First-principles data

Formula, Symmetry, System, Method, Remark, Result, measured
KPbF2Br, "Cmcm, no. 63", -, LDA, doubtful, reciprocal of the direction-averaged inverse hole effective mass 1.568 m_e, -
(001) Ta3Nb8 surface, "C2/m, no. 12", 12.4 Å film, r2SCAN+SOC, -, WF 3.77 eV, -
(010) ZnSe surface, "Pmmn, no. 59", 6.1 Å film, PBEsol, -, E_vac − E_CBM 3.85 eV, ZnSe (F-43m): electron affinity = 4.06 eV
Na2NbVS4, P-6m2, -, optB86b-vdW, -, computed max. energy gap near E_F 0.236 eV; computed energy separation between the highest filled and lowest empty states 0.236 eV, -
LaNi8P2, "C2/m, no. 12", -, r2SCAN+rVV10, -, DOS within ~0.4 eV of E_F 0.723 states/eV per atom, -
Ca3Pt3Cu, "Cmcm, no. 63", "neutral copper vacancy, 42-atom cell, from the pure elements", GAM, doubtful: it includes the strain energy of another functional's geometry, formation enthalpy 0.45 eV, -
WRh3, "P63/mmc, no. 194", "iridium atom occupying a rhodium lattice site, 1 in 18", PBEsol, -, ΔE_sub -0.12 eV, -
Ta3W2Fe, "P4/mmm, no. 123", "neutral iron vacancy, 24-atom cell", PBEsol+DMFT, -, long-time d-shell moment in the paramagnet (maximum over sites) 0.468 μ_B; highest instantaneous on-site magnetic moment of the d electrons 1.840 μ_B, -
Nb4Sn3, "I4/mmm, no. 139", -, HSE06, -, computed bandgap energy 0.00 eV, -
Sc5Ir3, "P63/mcm, no. 193", "neutral interstitial oxygen, 32-atom cell", r2SCAN, -, displacement d_max of the most displaced host atom 0.211 angstrom, -
Nb2SiSSe, P3m1, -, HSE06+D3(BJ), -, DOS within ~0.4 eV of E_F 0.291 states/eV per atom, -
(010) ZrTiTe3 surface, "P21/m, no. 11", 7.6 Å film, PBEsol, -, WF 4.63 eV, -
Al6N5As, "P31m, no. 157", -, MACE-MPA-0 (machine-learned potential), -, E_f -1.14 eV per atom, -
(001) BaNiGa2 surface, "Cmcm, no. 63", 10.6 Å film, HSE06, doubtful: it includes the strain energy of another functional's geometry, surface energy per unit area 0.87 J/m², -
Ba4Ta2O9, P63/m, "Ge substituting for Ta, 1 in 4", PBEsol, -, ΔE_sub 6.61 eV, -
CuMoO4, "Cmcm, no. 63", -, HSE03, doubtful, reciprocal of the direction-averaged inverse hole effective mass 3.657 m_e, -
(001) Nb4O5 surface, "P42/nmc, no. 137", 9.6 Å film, SG4, -, WF 3.96 eV, -
A15 Nb3Ir, -, -, r2SCAN, -, DOS within ~0.4 eV of E_F 0.697 states/eV per atom, -
VPt4S3Se7, "Cm, no. 8", "bismuth atom occupying a platinum lattice site (site 4 of 4), 12.5% Bi", PBEsol+DMFT, "doubtful: the cells may differ in a second way, such as a distortion that only some of them made, so their differences needn't come from the stated change", long-time d-shell moment in the paramagnet (maximum over sites) 1.689 μ_B; highest instantaneous on-site magnetic moment of the d electrons 2.272 μ_B, -
211 MAX phase Ta2AlC, -, "manganese atom occupying a tantalum lattice site, 1 in 16", r2SCAN, -, "a-axis length 3.071 angstrom; c lattice constant 13.90 angstrom; ⟨d_NN⟩ (dopant site, 3-fold coordination) 2.143 angstrom; per-atom volume change ΔV/V_0 -0.587 %", -
Hf2TiCrN4, I-4m2, "Fe substituting for Cr, 1 in 4", PBEsol, doubtful, net spin magnetic moment per cell 10.56 μ_B, -
Mn4Ga4AlIn3, "Imm2, no. 44", -, r2SCAN, not the ground state, net magnetic moment μ 1.04 μ_B/atom, -
RuIrCu3Al5, "Cm, no. 8", -, r2SCAN+SOC, -, DOS within ~0.4 eV of E_F 0.310 states/eV per atom, -
EuZnAl3, "F222, no. 22", -, r2SCAN, -, bulk modulus K 62 GPa, -
NaAlF4, Cmcm, "(110) surface, 10.6 Å film", vdW-DF2, -, E_vac − E_CBM 2.59 eV, -
Cd5S2Se3, I-4m2, "(100) surface, 4.2 Å film", r2SCAN+D3(BJ), -, computed E_g^dir 2.247 eV, -
(11-20) epsilon-In2S3 surface, -, 6.6 Å film, HSE06, -, E_vac − E_CBM 4.97 eV, -
(110) TaVRuAl surface, "F-43m, no. 216", 6.6 Å film, PBEsol, -, net magnetic moment μ 0.41 μ_B/atom, -
Sc2AsS, R-3m, "(11-20) surface, 7.5 Å film", r2SCAN, -, mean nearest-neighbor separation 2.573 angstrom; film thickness (nucleus to nucleus) 6.107 angstrom; minimum atomic pair distance r_min 2.508 angstrom, -
Mo3Ir, "Pm-3n, no. 223", "bismuth atom occupying a molybdenum lattice site, 1 in 24", r2SCAN+SOC, -, DOS within ~0.4 eV of E_F 0.973 states/eV per atom, -
Mn2As2O7, C2/m, "(110) surface, 15.7 Å film", r2SCAN, not the ground state, E_vac − E_CBM 4.19 eV, -
Mg5AgIn4, "P4/mmm, no. 123", -, r2SCAN+SOC, -, volume per atom 21.8 Å^3/atom, -